Computed values

Q: What does PBEsol ΔSCF on r2SCAN+rVV10 geometries give for a surface Ru atom (bonded to 6 Al and 4 Ru, and to C of the adsorbate; 0.1 Å above the adsorbate-free surface's top heavy atom; one of 2 alike) beside intact adsorbed CF on bare RuAl(110) (coverage 1.00 per nm²) (remark: its lab check passed, but had no case like this; at best metastable, as a reacted form is lower)?
A: The ΔBE(Ru 3d5/2) vs. the substrate peak is 0.41 eV.